Calculated properties

formula	symmetry	theory	remark	E_f [eV/atom]	experiment
TiPbLi2O4	I-4m2	MACE-MPA-0 (machine-learned potential)	-	-2.11	-
Sn4Pd3Au	C2/m	GGA-PBEsol	-	-0.47	-
AlGa2In3As6	C2	AM05	doubtful: it includes the strain energy of another functional's geometry	-0.27	-
rock salt aluminium arsenide	Fm-3m	PBE+D3(BJ)	-	-0.22	AlAs (F-43m): formation enthalpy -29 kcal/mol
Si5GeSb8	Pm	GGA-PBE	-	0.36	-
Ni4HfSrSi4	C2/m	MACE-MPA-0 (machine-learned potential)	-	-0.63	-
ordered W0.75Mo0.25O3	P4mm	LDA	doubtful: it includes the strain energy of another functional's geometry	-2.45	-
Ta3Ca2NaO10	P4/mmm	BLYP	doubtful: it includes the strain energy of another functional's geometry	-3.08	-